{"compound": "Fm-3m Al(100) on R-3c TeO3(11-20), fit 2", "method": "r²SCAN+rVV10", "remark": "this method failed a lab check: work of separation", "ideal work of separation [J m⁻²]": 6.26}